{"compound": "CaMgGe", "space_group": "No. 216", "method": "WC", "remark": "doubtful: it includes the strain energy of another functional's geometry", "heat of formation [eV per atom]": -0.56}
{"compound": "NbMo2", "space_group": "No. 164", "system": "Nb-site Ta (TaNb), 25% Ta-doped", "method": "revTPSS", "mean density of states in a window of roughly ±0.4 eV centred on EF [states/eV per atom]": 0.569}
{"compound": "YCI", "space_group": "No. 12", "system": "sheet, 2L", "method": "r²SCAN+D3(BJ)", "mean density of states in a window of roughly ±0.2 eV centred on EF [states/eV per atom]": 0.311}
{"compound": "Cd3Zn5S8", "space_group": "P3m1", "system": "Cl substituting for S (site 4 of 8), 4.17% Cl", "method": "PBEsol", "theoretical largest Eg near the Fermi energy [eV]": 0.766, "theoretical E_gap (HOMO-LUMO) [eV]": 0.000}
{"compound": "Ta3WN4", "space_group": "No. 187", "method": "PBE", "mean density of states in a window of roughly ±0.4 eV centred on EF [states/eV per atom]": 0.258}
{"compound": "Al4HfZrC5", "space_group": "No. 160", "system": "neutral Al-site vacancy (VAl) (site 2 of 4), vs. pure elements, 33 atoms/cell", "method": "PBEsol", "remark": "doubtful: it includes the strain energy of another functional's geometry", "E_f [eV]": 6.30}
{"compound": "GaAlAsSb", "space_group": "P3m1", "system": "(11-20) surface, 4.2 Å film", "method": "PET-OMat-S (machine-learned potential)", "surface formation energy [J/m2]": 0.42}
{"compound": "A15 Ti3Ir", "space_group": "No. 223", "method": "PBEsol", "mean density of states in a window of roughly ±0.4 eV centred on EF [states/eV per atom]": 1.272}
{"compound": "wurtzite InN", "space_group": "P63mc", "system": "(10-10) surface, 9.3 Å film", "method": "HSE06", "theoretical Eg^dir [eV]": 0.978, "experiment": "bulk InN (wurtzite, P63mc): band gap 0.7 eV (298 K, approximate)"}
{"compound": "TaSiC2 (11-20) surface", "space_group": "No. 186", "system": "8.1 Å thick", "method": "PBE", "work function [eV]": 4.04}
{"compound": "SrCaTe2", "space_group": "P4/mmm", "method": "r²SCAN", "a-axis lattice constant [Å]": 4.636, "lattice constant c [Å]": 6.554, "volumetric mass density [g/cm³]": 4.515, "mean nearest-neighbor separation [Å]": 3.277, "minimum nearest-neighbour distance [Å]": 3.277}
{"compound": "Cd3SSeTe (11-20) surface", "space_group": "No. 156", "system": "8.8 Å thick", "method": "PBEsol+D3(BJ)", "conduction band minimum below the vacuum level [eV]": 4.35}